crystal  functional  remark  0 K thermochemical threshold energy [eV]
gas-phase dissociative electron attachment e⁻ + ZrMeCl → ZrMe + Cl⁻  PBE0-D3(BJ)//ωB97X-D3(BJ)  not checked against measurements; a ground state's spin is unsure  1.78
gas-phase dissociative electron attachment e⁻ + Si(vinyl) → Si⁻ + C2H3  CCSD(T)//ωB97X-D3(BJ)  not checked against measurements  2.01
dissociative ionization of gaseous PdOCl into PdCl + O⁺ + 2 e⁻ by electron impact  CCSD(T)//ωB97X-D3(BJ)  not checked against measurements  16.08
the gas-phase dissociative electron attachment e⁻ + Ni(MeCp)(OH) → Ni(OH) + MeCp⁻  r2SCAN-D4//ωB97X-D3(BJ)  not checked against measurements  2.11
gas-phase ion-pair formation e⁻ + BCl(NMe2) → BCl⁻ + NMe2⁺ + e⁻  PBE0-D3(BJ)//ωB97X-D3(BJ)  not checked against measurements; a ground state's spin is unsure; the ion is taken intact, though it has a lower isomer  12.46
dissociative ionization of gaseous FeCl2(CO)3 into FeCl(CO)3 + Cl⁺ + 2 e⁻ by electron impact  B2GP-PLYP-D3(BJ)//ωB97X-D3(BJ)  not checked against measurements; a ground state's spin is unsure  15.01
the gas-phase dissociative electron attachment e⁻ + Ir(C5Me5)(CO) → Ir(CO)⁻ + C5Me5  ωB97M-V//ωB97X-D3(BJ)  not checked against measurements; a ground state's spin is unsure  2.38
gas-phase dissociative ionization e⁻ + Nb(O)Me2 → Nb(O)Me⁺ + CH3 + 2 e⁻  ωB97M-V//ωB97X-D3(BJ)  not checked against measurements  10.24